{"formula": "hexagonal CMgN₂", "sg": "P6₃/mmc", "case": "(112̄0) surface, 4.9 Å thick layer", "xc": "HSE", "average nearest-neighbor distance ⟨dNN⟩ [Å]": 1.428, "extent of the slab's atomic coordinates along the surface normal [Å]": 3.341, "shortest interatomic contact [Å]": 1.212}
{"formula": "Al₂NiTa", "case": "(110)-cut slab, approximately 8 Å thick, indexed in the ordered unit cell, with Ga on the outermost Al sites", "xc": "GGA-PBEsol", "average nearest-neighbor distance ⟨dNN⟩ [Å]": 2.512, "geometric thickness (center to center of the outermost atoms) [Å]": 6.203, "nearest-neighbour distance from a substitution site to the rest of the slab [Å]": 2.486}
{"formula": "monoclinic LaSb₆Y₅", "sg": "C2/m", "case": "(010) surface, 6.5 Å thick layer", "xc": "r²SCAN", "average nearest-neighbor distance ⟨dNN⟩ [Å]": 3.078, "extent of the slab's atomic coordinates along the surface normal [Å]": 4.741, "shortest interatomic contact [Å]": 3.006}
{"formula": "SmOF", "sg": "Pnma", "case": "(001) surface, 6.8 Å film", "xc": "GGA-PBEsol", "average nearest-neighbor distance ⟨dNN⟩ [Å]": 2.248, "extent of the slab's atomic coordinates along the surface normal [Å]": 5.846, "shortest interatomic contact [Å]": 2.153}
{"formula": "hexagonal BaGaZn", "sg": "P6₃/mmc", "case": "(112̄0) surface, 8.7 Å thick layer", "xc": "r²SCAN", "average nearest-neighbor distance ⟨dNN⟩ [Å]": 2.783, "extent of the slab's atomic coordinates along the surface normal [Å]": 6.739, "shortest interatomic contact [Å]": 2.444}
{"formula": "Li4OBr2", "sg": "I4/mmm", "case": "(100) surface, 9.7 Å film", "xc": "HSE", "average nearest-neighbor distance ⟨dNN⟩ [Å]": 2.130, "extent of the slab's atomic coordinates along the surface normal [Å]": 7.948, "shortest interatomic contact [Å]": 1.856}
{"formula": "tetragonal NbRu₄Ti₃", "sg": "P4/mmm", "case": "(110) surface, 6.5 Å thick layer", "xc": "r²SCAN", "average nearest-neighbor distance ⟨dNN⟩ [Å]": 2.612, "extent of the slab's atomic coordinates along the surface normal [Å]": 4.608, "shortest interatomic contact [Å]": 2.539}
{"formula": "monoclinic Ag₂AuSn₄", "sg": "C2/m", "case": "(001) surface, 16.6 Å thick layer", "xc": "r²SCAN", "average nearest-neighbor distance ⟨dNN⟩ [Å]": 2.828, "extent of the slab's atomic coordinates along the surface normal [Å]": 14.63, "shortest interatomic contact [Å]": 2.788}
{"formula": "tetragonal Pd₂Sc₃Zn", "sg": "P4/mmm", "case": "(110) surface, 9.3 Å thick layer", "xc": "r²SCAN", "average nearest-neighbor distance ⟨dNN⟩ [Å]": 2.758, "extent of the slab's atomic coordinates along the surface normal [Å]": 7.126, "shortest interatomic contact [Å]": 2.657}
{"formula": "rhombohedral GdNaSe₂", "sg": "R3̄m", "case": "(112̄0) surface, 4.1 Å thick layer", "xc": "GGA-PBEsol", "average nearest-neighbor distance ⟨dNN⟩ [Å]": 2.739, "extent of the slab's atomic coordinates along the surface normal [Å]": 2.312, "shortest interatomic contact [Å]": 2.696}
{"formula": "orthorhombic CuIrZr", "sg": "Cmcm", "case": "(100) surface, 6.3 Å thick layer", "xc": "r²SCAN", "average nearest-neighbor distance ⟨dNN⟩ [Å]": 2.598, "extent of the slab's atomic coordinates along the surface normal [Å]": 4.107, "shortest interatomic contact [Å]": 2.547}
{"formula": "orthorhombic GeScTe₄", "sg": "Cmc2₁", "case": "freestanding sheet, number of layers: 1", "xc": "r²SCAN+rVV10", "average nearest-neighbor distance ⟨dNN⟩ [Å]": 2.732, "geometric thickness (center to center of the outermost atoms) [Å]": 7.563, "unit cell dimension a [Å]": 3.908, "lattice constant b [Å]": 11.10}
{"formula": "Mg2Rh2Si", "sg": "P4/mbm", "case": "(100) surface, 9.1 Å film", "xc": "r²SCAN", "average nearest-neighbor distance ⟨dNN⟩ [Å]": 2.433, "extent of the slab's atomic coordinates along the surface normal [Å]": 7.904, "shortest interatomic contact [Å]": 2.202}
{"formula": "orthorhombic CoMo₃Ni₂Si₃", "sg": "Imm2", "case": "(100) surface, 5.5 Å thick layer", "xc": "r²SCAN", "average nearest-neighbor distance ⟨dNN⟩ [Å]": 2.308, "extent of the slab's atomic coordinates along the surface normal [Å]": 4.232, "shortest interatomic contact [Å]": 2.204}
{"formula": "trigonal In₃Pt₂", "sg": "P3̄m1", "case": "(0001) surface, 5.5 Å thick layer", "xc": "r²SCAN", "average nearest-neighbor distance ⟨dNN⟩ [Å]": 2.773, "extent of the slab's atomic coordinates along the surface normal [Å]": 3.743, "shortest interatomic contact [Å]": 2.754}
{"formula": "tetragonal C₂CuNa", "sg": "P4/mmm", "case": "(110) surface, 10.5 Å thick layer", "xc": "HSE", "average nearest-neighbor distance ⟨dNN⟩ [Å]": 1.761, "extent of the slab's atomic coordinates along the surface normal [Å]": 8.177, "shortest interatomic contact [Å]": 1.239}
{"formula": "orthorhombic Ga₂HfZn₂", "sg": "Cmcm", "case": "(001) surface, 7.7 Å thick layer", "xc": "r²SCAN", "average nearest-neighbor distance ⟨dNN⟩ [Å]": 2.629, "extent of the slab's atomic coordinates along the surface normal [Å]": 6.204, "shortest interatomic contact [Å]": 2.511}
{"formula": "bulk Janus 2H-MoSSe", "case": "freestanding sheet, number of layers: 4", "xc": "r²SCAN+D3(BJ)", "average nearest-neighbor distance ⟨dNN⟩ [Å]": 2.446, "geometric thickness (center to center of the outermost atoms) [Å]": 22.27, "mean layer spacing [Å]": 6.354}
{"formula": "trigonal S₃Sc₂", "sg": "P3̄m1", "case": "freestanding sheet, number of layers: 2", "xc": "HSE06+D3", "average nearest-neighbor distance ⟨dNN⟩ [Å]": 2.519, "geometric thickness (center to center of the outermost atoms) [Å]": 14.93, "mean layer spacing [Å]": 9.105}
{"formula": "tetragonal InNb₅", "sg": "P4/mmm", "case": "(110) surface, 7.2 Å thick layer", "xc": "r²SCAN", "average nearest-neighbor distance ⟨dNN⟩ [Å]": 2.784, "extent of the slab's atomic coordinates along the surface normal [Å]": 5.534, "shortest interatomic contact [Å]": 2.726}
{"formula": "tetragonal AlSc₅Zn₄", "sg": "P4/mmm", "case": "(101) surface, 13.0 Å thick layer", "xc": "r²SCAN", "average nearest-neighbor distance ⟨dNN⟩ [Å]": 2.838, "extent of the slab's atomic coordinates along the surface normal [Å]": 12.28, "shortest interatomic contact [Å]": 2.766}
{"formula": "monoclinic IRhSe", "sg": "P2₁/m", "case": "freestanding sheet, number of layers: 1", "xc": "HSE06+D3", "average nearest-neighbor distance ⟨dNN⟩ [Å]": 2.518, "geometric thickness (center to center of the outermost atoms) [Å]": 3.113, "unit cell dimension a [Å]": 3.696, "lattice constant b [Å]": 6.616}
{"formula": "tetragonal SbY₂", "sg": "P4/nmm", "case": "(001) surface, 8.4 Å thick layer", "xc": "r²SCAN", "average nearest-neighbor distance ⟨dNN⟩ [Å]": 3.180, "extent of the slab's atomic coordinates along the surface normal [Å]": 5.558, "shortest interatomic contact [Å]": 3.170}
{"formula": "tetragonal CHfN₂Nb₂", "sg": "I4mm", "case": "(110) surface, 11.1 Å thick layer", "xc": "r²SCAN", "average nearest-neighbor distance ⟨dNN⟩ [Å]": 2.164, "extent of the slab's atomic coordinates along the surface normal [Å]": 9.279, "shortest interatomic contact [Å]": 2.103}
{"formula": "Sn3O4", "sg": "Pbam", "case": "(100) surface, 10.9 Å film", "xc": "GGA-PBEsol", "average nearest-neighbor distance ⟨dNN⟩ [Å]": 2.110, "extent of the slab's atomic coordinates along the surface normal [Å]": 9.274, "shortest interatomic contact [Å]": 2.050}
{"formula": "ZrTaC2", "sg": "P4/nmm", "case": "(100) surface, 6.4 Å film", "xc": "r²SCAN", "average nearest-neighbor distance ⟨dNN⟩ [Å]": 2.143, "extent of the slab's atomic coordinates along the surface normal [Å]": 4.799, "shortest interatomic contact [Å]": 2.097}
{"formula": "tetragonal GeN₂Sr", "sg": "I4̄2d", "case": "(110) surface, 4.0 Å thick layer", "xc": "HSE", "average nearest-neighbor distance ⟨dNN⟩ [Å]": 1.933, "extent of the slab's atomic coordinates along the surface normal [Å]": 2.409, "shortest interatomic contact [Å]": 1.733}
{"formula": "monoclinic CdCl₄K₂", "sg": "C2/m", "case": "(100) surface, 22.9 Å thick layer", "xc": "HSE", "average nearest-neighbor distance ⟨dNN⟩ [Å]": 2.773, "extent of the slab's atomic coordinates along the surface normal [Å]": 20.96, "shortest interatomic contact [Å]": 2.546}
{"formula": "orthorhombic O₂V", "sg": "Cmcm", "case": "(110) surface, 9.3 Å thick layer", "xc": "r²SCAN", "average nearest-neighbor distance ⟨dNN⟩ [Å]": 1.725, "extent of the slab's atomic coordinates along the surface normal [Å]": 7.657, "shortest interatomic contact [Å]": 1.658}
{"formula": "CuFeSb", "case": "(112̄0)-cut slab, thickness ≈ 8 Å, Au substituted for the outermost Cu", "xc": "GGA-PBEsol", "average nearest-neighbor distance ⟨dNN⟩ [Å]": 2.502, "geometric thickness (center to center of the outermost atoms) [Å]": 7.108, "nearest-neighbour distance from a substitution site to the rest of the slab [Å]": 2.559}
{"formula": "monoclinic InZnZr₄", "sg": "C2/m", "case": "(010) surface, 7.8 Å thick layer", "xc": "r²SCAN", "average nearest-neighbor distance ⟨dNN⟩ [Å]": 2.904, "extent of the slab's atomic coordinates along the surface normal [Å]": 5.814, "shortest interatomic contact [Å]": 2.852}
{"formula": "hexagonal Ba₄CuIrZn₂", "sg": "P6̄m2", "case": "(112̄0) surface, 8.9 Å thick layer", "xc": "r²SCAN", "average nearest-neighbor distance ⟨dNN⟩ [Å]": 2.818, "extent of the slab's atomic coordinates along the surface normal [Å]": 6.939, "shortest interatomic contact [Å]": 2.440}